Within DFT (r2SCAN), Cd4 Mg1 O8 Zn3 [Pm] ([001] axis strained by +2.4%, remaining dimensions unchanged) is found to have an electron band mass of 0.14 m_0.
Within PET-OMAD-S+D3(BJ) (machine-learned potential), Hf1 Mg1 S3 [P4mm] is found to have a minimum optical phonon frequency ω_min at the Γ point (imaginary modes negative) of -38.45 cm-1.
Ge1 O6 Si2 [C222] was studied in PBE+D3(BJ), where its calculated band gap equals 4.48 eV.
α-MoB (uniaxial [100] strain of +3%) was studied in DFT (PBEsol), where its c-axis lattice parameter equals 16.77 angstrom, its crystal density equals 8.590 g/cm^3, its nearest-neighbor distance averaged over all atoms equals 2.098 angstrom, its shortest B–neighbor distance in the first coordination shell equals 1.854 angstrom, its first-shell B bond distance (max.) equals 1.902 angstrom and its mean ε_trans equals -0.773 %. As measured, unstrained MoB (α, I41/amd) has a density of 8.8 g/cm³. As measured, unstrained MoB (α, MoB type, I41/amd) has a = 3.11, c = 16.97 Å.
Within PET-MAD-S 1.6 (machine-learned potential), In4GaYN6 [Cm] is found to have a cell volume per atom of 15.2 Å3/atom.
Ge1 Nb2 Si3 Ti2 [Pmm2] was studied in PET-OMAD-S (machine-learned potential), where its isotropic shear modulus μ (Hill approximation) equals 59.30 GPa, its isotropic Young's modulus in the Voigt–Reuss–Hill (VRH) scheme equals 154.7 GPa, its Hill-averaged Poisson ratio equals 0.304, its isotropic aggregate VP equals 5.987 km/s, its speed of sound (shear waves, polycrystal) equals 3.175 km/s and its Debye temperature derived from elastic moduli equals 424.0 K.
Al5 As1 P4 [I4̄] (uniaxial [001] strain of +2.4%) was studied in DFT (PBEsol), where its strain energy per atom equals 3.090 meV atom⁻¹ and its tension-positive uniaxial stress equals 2.043 GPa.
Mn2PtPd3Ni6 [Pmm2] was studied in AM05, where its D(E) averaged from about 0.4 eV below to about 0.4 eV above EF equals 1.168 states/eV per atom, its spin polarization near the Fermi level equals -31.43 % and its highest spin moment of any atom equals 3.675 μ_B.
Within DFT (LDA), Nb1 O8 P2 Ta1 [I4̄m2] (same cell size and shape as B₂TaNbO₈) is found to have a nearest-neighbor distance averaged over all atoms of 1.573 angstrom and an average distance from the P site to its 4 nearest neighbors of 1.490 angstrom.
Al1 In1 Mg1 O4 [R3m] (uniaxial [11̄00] strain of +1%) was studied in DFT (PBEsol) (remark: without LO-TO splitting), where its highest Γ-point phonon frequency equals 703 cm-1.
La1 O3 Y1 [P3m1] was studied in MACE-MPA-0 (machine-learned potential), where its cell volume per atom equals 15.2 Å3/atom.
Within SevenNet-0 (machine-learned potential), Na1 O2 Pb1 [P4/mmm] is found to have an isotropic shear modulus μ (Hill approximation) of 47.93 GPa, an isotropic Young's modulus in the Voigt–Reuss–Hill (VRH) scheme of 119.5 GPa, a c11 of 120.3 GPa, a c12 of 51.50 GPa, a c13 of 29.85 GPa and a c33 of 274.1 GPa.